| formula | space group | system | method | remark | result |
|---|---|---|---|---|---|
| MoSSe | P3m1, no. 156 | neutral Se vacancy (site 3 of 4), 36-atom cell | PBE+D3(BJ) | - | mean outward relaxation of the nearest neighbours around the defect -0.029 Å; largest displacement of a host atom 0.035 Å |
| K4SeS | P4/mmm, no. 123 | - | LDA | - | G_VRH 9.87 GPa; VRH-averaged elastic modulus E 25.76 GPa; VRH Poisson's ratio 0.305; longitudinal sound velocity vl (polycrystalline) 3.954 km/s; polycrystalline transverse sound velocity 2.096 km/s; Debye temperature from elastic constants 217.6 K |
| WBaO4 | I41/amd, no. 141 | (110) surface, 8.5 Å film | PBE | - | surface energy 0.46 J/m2 |
| Sn3HfTe6S2 | - | isolated sheet | PBEsol | - | vacuum work function 5.18 eV |
| WGe2 | I4/mmm, no. 139 | (100) surface, 10.0 Å film | PBE | - | vacuum work function 4.68 eV |
| polar orthorhombic HfO2 | Pca21, no. 29 | (100) surface, 10.4 Å film | r2SCAN | doubtful: it includes the strain energy of another functional's geometry | surface energy 1.58 J/m2 |
| InHg | R-3m, no. 166 | Sn incorporated on the In sublattice, under +2.4% of biaxial strain in the (0001) plane, 1 in 16 | r2SCAN+D3(BJ) | - | substitutional energy 0.29 eV |
| ZnCu3Ce2 | Cm, no. 8 | (010) surface, 8.8 Å film | PBEsol | - | surface energy 1.56 J/m2 |